With r2SCAN, at 300 K with vibrations, we obtain for Li2MgBr4 (space group Pmn2_1, orthorhombic) a volume at 300 K with vibrations by r2SCAN of 29.72 Å³ per atom.
Calculations on Li2PdSb (space group F-43m, cubic) with linear response in PBEsol yield an electron-phonon coupling λ of 0.41.
Calculations on LaPaN2Se (space group P4mm, tetragonal) (temperature: 300) with DFT-r2SCAN yield a lattice thermal conductivity in its best direction at 300 K by the Boltzmann equation in r2SCAN of 14.37 W/(m K), a lattice thermal conductivity in its worst direction at 300 K by the Boltzmann equation in r2SCAN of 4.47 W/(m K), a ratio of the best direction's lattice thermal conductivity to the worst's at 300 K by the Boltzmann equation in r2SCAN of 3.21, a mean lattice thermal conductivity with one isotope of each element at 300 K by the Boltzmann equation in r2SCAN of 11.24 W/(m K), a mean width of the phonons, as a share of their frequency, at 300 K by the Boltzmann equation in r2SCAN of 1.1 % and a share of the lattice thermal conductivity that is tunnelling between modes at 300 K by the Boltzmann equation in r2SCAN of 1 %.
Calculations on HgBe2F6 (space group C2/c, monoclinic) with DFT-r2SCAN yield a density of 4.84 g/cm³ and a cohesive energy of 4.32 eV/atom.
Calculations on Rb3Ta3O6(BO3)2 (space group P-62m, hexagonal) with DFT-r2SCAN (remark: without LO-TO splitting) yield a highest zone-center phonon of 1298 cm-1.
Calculations on LiBiSe2 (space group R-3m, rhombohedral) with DFT-HSE06 yield a computed least direct gap of 1.54 eV.
Calculations on Zr4C2NH (space group R-3m, rhombohedral) with r2SCAN+rVV10 yield a density of 6.66 g/cm³, an energy above competing phases of 83 meV/atom, a cohesive energy of 6.98 eV/atom and a states at Fermi level of 0.41 per eV per atom.
Calculations on Ba15SrTi16O48 (space group R3m) with r2SCAN+rVV10 yield a formation energy of -3.49 eV/atom.
With DFT-r2SCAN, we obtain for Zr6RuAs2 (space group P-62m, hexagonal) a density of 7.41 g/cm³, an energy above competing phases of 62 meV/atom, a cohesive energy of 5.95 eV/atom and a states at Fermi level of 1.09 per eV per atom.
With r2SCAN+rVV10, we obtain for ScIrHCl (space group Cmcm, orthorhombic) a density of 6.07 g/cm³, an energy above competing phases of 381 meV/atom, a cohesive energy of 4.80 eV/atom and a states at Fermi level of 0.48 per eV per atom.
Calculations on Heusler MgNi2Sn with DFT-r2SCAN yield a resistivity at 300 K of a square wire 8 nm wide in r2SCAN of 21.0 μΩ cm.
Calculations on RbKPdP2 (space group Cmcm) with DFT-HSE06 yield a computed least direct gap of 1.99 eV.